r2SCAN predicts that TiTa$_{3}$N$_{6}$ (space group P6$_{3}$/mcm) (remark: the magnetic order is undecided) has a total magnetic moment per atom of 0.05 μ_B/atom.

r2SCAN predicts that IrAlSi (space group Pnma) has a mean atomic volume of 15.8 Å3/atom.

r2SCAN+rVV10 gives Bi$_{2}$AlO$_{5}$ (space group P1) a total magnetic moment per atom of 0.00 μ_B/atom.

r2SCAN predicts that Cs$_{3}$SI (space group Pnma) has a modulus of rigidity (G) of 4 GPa and a Young's modulus E of 11 GPa.